{"formula": "NiAuSn2", "sg": "P63/mmc", "xc": "r²SCAN", "formation energy [eV/atom]": -0.17}